Calculated properties

r²SCAN predicts that an AuSnSb(001) slab in P213, No. 198 (6.6-Å-thick slab) (remark: doubtful: the cells may differ in a second way, such as a distortion that only some of them made, so their differences needn't come from the stated change) has a density of states within about 0.2 eV of the Fermi level of 0.253 states/eV per atom.